Calculated properties

1. reaction in which HF, acting with the H3O⁺ cation, splits the Zr–O bond of Zr(OH)3–OSi(OH)3 (a cluster model of zirconium silicate) in water, extra explicit H2O: 3, etchant: 1 mol/L, preassociated, pathway: metal binds incoming ligand first: ωB97M-V/SMD//B3LYP-D4 (remark: this method missed its lab check; the metal has fewer neighbors than in many solids, so may react far more easily than its film; the metal may hold too few waters; ωB97M-V's barriers on metals are below measured ones; forms with a further bridge, which can be much lower, were left out) ΔG‡ component at 25 °C from the electronic energy in vacuum 53.7 kJ mol⁻¹, continuum solvation contribution to the Gibbs energy of activation at 25 °C -5.7 kJ mol⁻¹, zero-point correction to the Gibbs free energy barrier at 25 °C 2.9 kJ mol⁻¹, thermal enthalpy contribution to the Gibbs free energy of activation at 25 °C -4.0 kJ mol⁻¹, entropic contribution (−TΔS‡) to the Gibbs free energy of activation at 25 °C 9.2 kJ mol⁻¹
2. beta-Ga2O3 [C2/m], Fe on Ga's site next to interstitial Li, charge +1, spin 5/2, on the Ga site with 6 O at a mean 2.00 Å, about C1 symmetry, nucleus: Fe with 6 O at 1.94 to 2.15 Å, part of the defect and with the most spin: DD-PBE0 on HSE06 geometries (remark: transition-metal guests' couplings missed their lab check; the orbital term is left out, and may be large) A_iso(⁵⁷Fe) -21.1 MHz, iron-57 axial hyperfine constant (A∥ − A_iso)/2 0.09 MHz
3. non-crystalline In-Zn oxide of metal composition In:Zn = 1:1, O atom (bonded to 2 In and 1 Zn; to 3 In and 1 Zn without the defect; 2.40 Å from the defect) at interstitial H (charge -1; as a hydroxyl; nearest metals In at 2.6 Å, In at 2.7 Å, In at 3.2 Å, In at 3.2 Å and In at 3.4 Å): LAK on r2SCAN geometries (remark: such values missed their lab check; a learned potential made the glass; it may ionize in a larger cell; metals trap two of the electrons, and in HSE06 such forms are almost never as stable as charge +1) electric quadrupole coupling constant C_Q of the O-17 nucleus 3.09 MHz
4. silicon-rich amorphous SiN:H containing 13 at.% hydrogen (modeled as Si52N56H16), reaction Si-Si + NH3 → Si-NH2 + H-Si of one molecule with one Si-Si bond, at one 2.37 Å bond picked as typical, with the attacked Si bonded to 2 N and 2 Si, and the leaving Si to 1 H, 2 N and 1 Si at angles of 100°, 114° and 119° to the bond: PBE0-D3(BJ) on r2SCAN+rVV10 geometries (remark: the glass is a bond-switching model) theoretical band gap E_g at Γ of the pristine host (no molecule present) 4.08 eV, theoretical Γ-point electronic gap of the cell in the initial state (molecule in place, not yet reacted) 4.08 eV, theoretical cell bandgap at the Γ point after the reaction 4.42 eV